Computed values

crystal  system  functional  remark  result
slab model of the monoclinic ZrO2 (-111) surface (P21/c, free-standing, 6 cation layers)  bare, doped with 1 Ge for Zr per 44 Å² cell, dopants in the outermost cation layer  PBEsol on r²SCAN+rVV10 geometries  not checked against measurements  solution energy E_sol of Ge from rutile-type GeO2, with release of monoclinic ZrO2 0.502 eV per Ge; vacuum-level offset of the doped film minus that of the undoped film (dopant-side face relative to the opposite face) -0.11 eV
free-standing (100) slab of polar orthorhombic (Pca21) Hf0.5Zr0.5O2 with 6 cation layers  polar axis c, Hf and Zr in alternate planes, 1×2 cell, bare, doped with 1 Ge for Hf per 51 Å² cell, dopants in the middle layers  LDA on r²SCAN+rVV10 geometries  not checked against measurements; includes the doped film's leaving its phase  solution energy E_sol of Ge from rutile-type GeO2, with release of monoclinic HfO2 0.022 eV per Ge